{"compound": "aqueous-phase [MoO2(C2HO4)2(H2O)]", "system": "distorted octahedral, singlet, ligand bound by 3 carboxyl O, protonated at carboxyl O ×2; ligand, in any protonation state: oxalate", "method": "B3LYP-D4/C-PCM with no outer waters", "maximum harmonic vibrational wavenumber [cm^-1]": 3778}
{"compound": "aqueous [Ag(C2O4)(OH)]²⁻", "system": "linear, singlet, ligand bound by 1 carboxyl O; ligand, in any protonation state: oxalate", "method": "B3LYP-D4/C-PCM with no outer waters", "maximum harmonic vibrational wavenumber [cm^-1]": 3799}
{"compound": "TiO(C2H5NO2)2(H2O)3²⁺ (aq)", "system": "distorted octahedral, singlet, ligand bound by 2 carboxyl O, protonated at amine N ×2; ligand, in any protonation state: glycinate", "method": "B3LYP-D4/C-PCM with no outer waters", "maximum harmonic vibrational wavenumber [cm^-1]": 3819}
{"compound": "[GeCl2(OH)2]²⁻ dianion in the aqueous phase", "system": "seesaw, singlet", "method": "B3LYP-D4/C-PCM with no outer waters", "maximum harmonic vibrational wavenumber [cm^-1]": 3746}